Simulation summary

Q: What does PBEsol give for Cs2NaYF6 (space group Fm-3m) (on the lattice of Cs2NaBiF6)?
A: The calculated minimum direct energy gap is 6.478 eV.

Q: What does LDA+U give for TiFeI6 (space group R3) (remark: doubtful)?
A: The electron band mass is 0.88 m0.

Q: What does PBE give for InGa₃B₂N₆ (space group No. 156)?
A: The calculated band-gap energy is 0.9 eV.

Task: estimate the LDA result for HgGaSSe (space group No. 160).
Answer: electronic DOS in a window of about ±0.2 eV centered on the Fermi energy 0.515 states/eV per atom

Task: estimate the vdW-DF result for the titanium cobalt palladium silicide TiCoPd₃Si₁₀ (space group No. 160).
Answer: electronic DOS in a window of about ±0.4 eV centered on the Fermi energy 0.414 states/eV per atom

Q: What does PET-OMat-S (machine-learned potential) give for Nb₃AsP₂ (space group No. 44) ([100] axis strained uniaxially by +1%)?
A: The mean atomic volume is 17 Å3/atom.

Q: What does r²SCAN give for D03 Fe₃Ni (at 9 gigapascals)?
A: The calculated band-gap energy is 0.0 eV.

Task: estimate the HSE06@PBE result for Al2TaNbO8 (space group Cm) (-3% biaxial strain in the (001) plane).
Answer: calculated band-gap energy 5.4 eV

Q: What does PBEsol give for the indium aluminum nitride InAlN₂ (space group No. 5) (keeping the GaAlN₂ lattice)?
A: The ⟨d_NN⟩ is 1.841 Å and the In-site bond length averaged over the 3 nearest neighbours is 2.011 Å.

Task: estimate the PBE result for the Ni-In-Bi compound Ni₈In₃Bi (space group No. 187).
Answer: heat of formation 0.0 eV per atom

Q: What does revTPSS give for the Zn-Li-Al compound ZnLiAl (space group No. 99) (remark: doubtful: it includes the strain energy of another functional's geometry)?
A: The heat of formation is 0.0 eV per atom.

Task: estimate the RPBE result for the yttrium gallium aluminum nitride YGaAl₂N₄ (space group No. 111) ([110]–[001] shear strain: +3.6%).
Answer: harmonic mean of the directional hole effective masses 1.633 m0